{"compound": "LaIr4Ga6", "space_group": "P-6m2", "method": "r2SCAN", "La-5d N(EF) per eV per La atom": 0.44, "La-4f N(EF) per eV per La atom": 0.077, "Ir-5d N(EF) per eV per Ir atom": 0.40, "Ga-4s N(EF) per eV per Ga atom": 0.043, "Ga-4p N(EF) per eV per Ga atom": 0.27}
{"compound": "monoclinic lanthanum scandium technetium oxide LaScTcO6", "space_group": "#5", "method": "r2SCAN", "net magnetic moment μ [μB/atom]": 0.11}
{"compound": "rhombohedral magnesium bismuth sulfide Mg2BiS", "space_group": "#166", "method": "r2SCAN", "ε2 at 3 eV excluding the intraband (Drude) term": 3.3, "ε2 at 5 eV excluding the intraband (Drude) term": 9.6}
{"compound": "monoclinic C9H7BrCl3N3", "space_group": "#4", "method": "r²SCAN+rVV10", "Br-site Vzz [×10²¹ V/m²]": 78.4, "Br quadrupolar asymmetry parameter ηQ": 0.05, "Br NQCC (absolute value) [MHz]": 585, "highest Br NQR frequency [MHz]": 293}
{"compound": "tetragonal Co3IrGa4 intermetallic", "space_group": "#139", "method": "r2SCAN", "Ga 4p electron count per atom (filled states)": 2.3, "centre of gravity of the occupied Ga 4p states with respect to the Fermi energy [eV]": -4.79}
{"compound": "tetragonal Hf2CoZn intermetallic", "space_group": "#123", "method": "r2SCAN", "bulk modulus [GPa]": 135}
{"compound": "orthorhombic Y4NiAu3 intermetallic", "space_group": "#25", "method": "r2SCAN", "average volume per atom [Å3/atom]": 22.9}
{"compound": "monoclinic Zr4Fe2Ga5 intermetallic", "space_group": "#10", "method": "r2SCAN", "Ga 4p electron count per atom (filled states)": 2.2, "centre of gravity of the occupied Ga 4p states with respect to the Fermi energy [eV]": -2.82}
{"compound": "hexagonal BaCa11 intermetallic", "space_group": "#191", "method": "r2SCAN", "dNN(Ca–Ca) [Å]": 3.68, "dNN(Ba–Ba) [Å]": 3.89}
{"compound": "Tl2PaWO6", "space_group": "Fm-3m", "method": "r2SCAN", "formation energy from the elements [eV/atom]": -2.34}
{"compound": "RbAuPo2", "space_group": "P4/mbm", "method": "r²SCAN+rVV10", "energy above hull (E_hull) [meV/atom]": 42, "energy of cohesion [eV/atom]": 2.83, "density ρ [g/cm3]": 7.94, "spin-orbit-corrected formation energy per atom [eV/atom]": -0.397}
{"compound": "K4Tb3HoS8", "space_group": "R-3m", "method": "r²SCAN+rVV10 shifted to the HSE06 gap", "remark": "4f levels left out", "absorption threshold for vertical transitions at α = 1 μm⁻¹ [eV]": 3.85, "theoretical onset energy in excess of the band gap Eg [eV]": 0.66, "absorption threshold for vertical transitions at α = 10 μm⁻¹ [eV]": 3.94, "direct-transition absorption coefficient α(589 nm) [per μm]": 0.00, "ideal solar cell efficiency for a 0.5 μm thick absorber with direct absorption only [%]": 0.2}
{"compound": "BaMoO3", "space_group": "Cm", "method": "r²SCAN+U", "maximum integrated spin magnetization within an atomic sphere [μ_B]": 0.99}
{"compound": "monoclinic cesium mercury uranium chloride Cs2Hg2UCl6", "space_group": "#12", "method": "r²SCAN+rVV10", "spacing between the uppermost valence band and the next one of like spin [eV]": 0.01, "ΔE to VB top of opposite spin [eV]": 0.82}
{"compound": "monoclinic Cs4P2Se9", "space_group": "#15", "method": "r²SCAN+rVV10", "Cs 5p electron count per atom (filled states)": 6.0, "mean energy of the filled cesium 5p states measured from the valence band edge [eV]": -7.75, "P 3p electron count per atom (filled states)": 3.0, "Se 4p electron count per atom (filled states)": 4.5, "mean energy of the filled selenium 4p states measured from the valence band edge [eV]": -1.89}
{"compound": "monoclinic dicobalt phosphide", "space_group": "#6", "method": "r2SCAN", "average QTAIM atomic volume of Co [Å^3]": 9.6, "average QTAIM atomic volume of P [Å^3]": 12.5}